{"compound": "Na2 Pt1 Te2", "space_group": "Cmc2₁", "method": "HSE06", "calculated bandgap [eV]": 1.43}
{"compound": "ordered Cs₀.₅Rb₀.₅SrF₃", "space_group": "R3", "method": "PBE", "calculated bandgap [eV]": 5.90}
{"compound": "Ba1 Lu2 O4", "space_group": "Cmcm", "method": "DD-r2SCANH with spin-orbit coupling", "calculated bandgap [eV]": 5.46}
{"compound": "HgIn2S4", "space_group": "I-42m", "method": "HSE06", "calculated bandgap [eV]": 1.99, "experimental value": "HgIn2S4 (spinel, Fd-3m): band gap 2.0 eV"}